Computed values

Compound, Symmetry, System, Functional, Remark, Result
YAl3N4, Cm, "substitutional Mo impurity at the Al site, an ordered alloy, on the 2a site with 4 N neighbours at a mean 1.95 Å", r2SCAN with HSE06 band edges, less sure for a partly filled d or f shell; an unsure finite-size correction; the host's gap may be too narrow, triple donor level (3+/2+) above E_v 1.35 eV; triple donor level (3+/2+) below E_c 2.36 eV
isolated system of one neutral sodium atom and one neutral selenium atom, -, "lowest electronic state found, head-on collision, by centre-of-mass energy", scalar-relativistic LDA, not checked against measurements, minimum internuclear distance at a collision energy of 1000 eV 0.4529 Å; minimum internuclear distance at a collision energy of 3000 eV 0.2987 Å
CO adsorbed on Rh(111) precovered with 4.0 O per nm², -, 1.01 nm² cell, rev-vdW-DF2, this method missed its lab check on clean surfaces; the search may have missed a lower arrangement of the layer, adsorption energy E_ads (negative = bound) -1.92 eV; change in adsorption energy relative to the clean surface (positive = weaker binding) 0.18 eV
gaseous As(CF3)⁺, -, "doublet, rearranged, cation of: (trifluoromethyl)arsenic", ωB97X-D3(BJ), -, Hirshfeld charge q(As) 0.68 e; Hirshfeld spin population on the As atom 0.61
gas-phase reaction MoO2Br2 + HOSiH2OSiH2OH → MoO2(OSiH2OSiH2OH)Br + HBr, -, path: proton relay through the neighboring OH; second reactant: a molecular model of a pair of neighbouring silanols; surface modeled: silica, ωB97M-V on a saddle from the learned potential OrbMol-v2, not checked against measurements; DFT didn't confirm this saddle; the direct proton transfer may be lower, singlet TS electronic energy with respect to the isolated reactants 26.1 kJ mol⁻¹
scandium trialuminide (Al3Sc), Pm-3m, "O interstitial, under 1 bar each of H2O and H2, if no compound forms", RPBE on rescaled r2SCAN geometries, "not checked against measurements; beyond the dilute limit, so only a formal value", log10 of the oxygen solubility (atoms per host atom) at 100 °C 2.2; log10 of the oxygen solubility (atoms per host atom) at 400 °C 0.4; log10 of the oxygen solubility (atoms per host atom) at 800 °C -0.3
gaseous CH3CH(CH3)NCHCHO, -, 10 Pa in 100 Pa of N2, unimolecular rate theory on PBE0-D3(BJ), the same calculation in ωB97M-V missed its lab check on main-group rates; faster routes may be missing, "log₁₀ k_uni,tot (s⁻¹), upper bound for one-step decomposition at T = 100 °C -19.1; log₁₀ k_uni,tot (s⁻¹), upper bound for one-step decomposition at T = 200 °C -11.0; log₁₀ k_uni,tot (s⁻¹), upper bound for one-step decomposition at T = 300 °C -5.7; log₁₀ k_uni,tot (s⁻¹), upper bound for one-step decomposition at T = 400 °C -2.0; temperature where the upper bound to the summed rate of one-step unimolecular decomposition pathways equals 0.01 s⁻¹ 400 °C"
clean TiN(100), -, "reaction pyridine → C5H4N* + H* (by C-H scission, on the surface's metal atoms), 1.16 nm² cell, gas at 10 Pa", transition-state theory on rev-vdW-DF2//r2SCAN+rVV10, this method missed its lab check on sticking probabilities; assumes that the H is carried off; its electronic state is in doubt, "log10 of the net turnover frequency in s⁻¹ at 150 °C, neglecting competing reactions -1.3; log10 of the net turnover frequency in s⁻¹ at 250 °C, neglecting competing reactions -1.0; log10 of the net turnover frequency in s⁻¹ at 350 °C, neglecting competing reactions -0.8; log10 of the net turnover frequency in s⁻¹ at 450 °C, neglecting competing reactions -0.6"
"tetragonal (P42/nmc) phase of ZrO2 doped with Ba on 3.12% of cation sites, with 1.56% of the O sites vacant for charge compensation", -, "stress-free, one quasi-random Zr31BaO63 cell", DFT-LDA, "not checked against measurements; the cell is held, and may deform if free", tr(ε_∞)/3 5.54
gas-phase dissociative ionization e⁻ + GeH3(NEt2) → GeH3⁺ + NEt2 + 2 e⁻, -, -, B2GP-PLYP-D3(BJ)//ωB97X-D3(BJ), not checked against measurements, thermodynamic energy threshold E_thr at 0 K 10.92 eV
c-boron nitride, -, "substitutional C impurity at the B site, charge +1, no free-carrier scattering, 1e20 defects/cm³", HSE06 (partly with r2SCAN force constants) + T-matrix and Boltzmann transport, the same calculation in r2SCAN missed its lab check on dopants that give free carriers; the defect's scattering is probably a little low, lattice thermal conductivity (LTC) at T = 200 K 1720 W/(m·K); lattice thermal conductivity (LTC) at T = 400 K 624 W/(m·K); lattice thermal conductivity (LTC) at T = 600 K 442 W/(m·K)
RhAl, Pm-3m, "free-standing 0.82 nm diameter [100] nanowire, 12 atoms per repeat, as Al6Rh6", PBEsol on rescaled r2SCAN geometries, not checked against measurements, formation energy per atom relative to the parent bulk crystal at 0 K 0.985 eV/atom; excess energy normalized by the nominal surface area at 0 K 2.47 J m-2
aqueous cleavage of the Ge-Si bond of Ge(OSiH3)2(SiH3)-SiH3 (a cluster model of SiGe under its native oxide) by F⁻, -, "3 further explicit waters, etchant at 1 mol/L, associative path", ωB97M-V/C-PCM//B3LYP-D4, this method missed its lab check, "ΔG_RC relative to isolated reactants (T = 25 °C) 15.4 kJ mol⁻¹; ΔG of the first intermediate (adduct) vs. separated reactants at 25 °C 15.0 kJ mol⁻¹; Gibbs energy of the second transition state relative to the separated reactants (Ge-O forms and Ge-Si breaks, 25 °C) 127.8 kJ/mol; G(INT2) − G(separated reactants) at 25 °C (bond broken, new group on the center) 116.6 kJ mol⁻¹; Gibbs free energy change from the separated reactants to the product complex at 25 °C -17.4 kJ mol⁻¹"
Si3≡Si• dangling bond near the Al2O3/Si(001) interface, -, "0.5 Å into the Si from interface 2, the lower (001) face of Si against Al2O3, total charge 0, reaction: Si-H → bare Si + H in a nearby bond", r2SCAN + harmonic transition-state theory, one path at one site in one model; only H's modes are counted; no tunnelling; the same calculation in HSE06 missed its lab check, k_H/k_D for the forward reaction at 125 °C 1.9; k_H/k_D for the forward reaction at 400 °C 1.6; factor by which the reverse reaction is faster with hydrogen than with deuterium at 125 °C 1.8; factor by which the reverse reaction is faster with hydrogen than with deuterium at 400 °C 1.6
dissociation of adsorbed SiH3F into SiH3* and F* on Si-terminated t-WSi2(112) (tetragonal), -, -, harmonic transition-state theory on optB88-vdW//rev-vdW-DF2, the same calculation in rev-vdW-DF2 missed its lab check on barriers, "log10(k_1/s⁻¹), forward step, T = 200 °C 4.5; log10(k_1/s⁻¹), forward step, T = 300 °C 5.6; log10(k_1/s⁻¹), forward step, T = 400 °C 6.4; base-10 logarithm of the per-site reverse rate constant in s⁻¹ at 300 °C and unit coverages -4.5; log10 of the probability of reaction per surface impingement from the gas at 300 °C -6.6"
second transition state in the aqueous cleavage of the Si-H bond of Si(SiH3)3-H (a cluster model of silicon) by water, -, "3 further explicit waters, in pure water, associative path; at this point: Si-H breaks and 2 H transfers", B3LYP-D4/C-PCM, -, Si–H distance to the leaving group 1.749 Å; imaginary frequency magnitude 606 cm⁻¹